r²SCAN run on tetragonal Zn2SnSe4 (No. 121) finished: cell volume per atom = 26 Å^3/atom
r²SCAN run on rhombohedral La3Mn2Sb3O14 (No. 166), (01-12) surface plane finished: ionization energy = 3.1 eV